Simulation summary

r²SCAN+rVV10 gives orthorhombic KAuTe (potassium gold telluride) [No. 51] a minimum Au–Te interatomic distance of 2.63 Å and a minimum K–Au interatomic distance of 3.50 Å. r²SCAN+rVV10 gives orthorhombic La3RhSb (lanthanum rhodium antimonide) [No. 62] a minimum La–Rh interatomic distance of 2.56 Å and a minimum La–Sb interatomic distance of 3.36 Å. DFT-r2SCAN gives trigonal Ba3Mg2Au4Zn2 intermetallic [No. 164] a minimum Au–Zn interatomic distance of 2.66 Å, a minimum Mg–Au interatomic distance of 2.71 Å and a minimum Ba–Au interatomic distance of 3.39 Å. r²SCAN+rVV10 predicts that orthorhombic Tl2AgCaBr5 (thallium silver calcium bromide) [No. 36] has a minimum Ag–Br interatomic distance of 2.59 Å, a minimum Ca–Br interatomic distance of 2.89 Å and a minimum Tl–Br interatomic distance of 3.22 Å.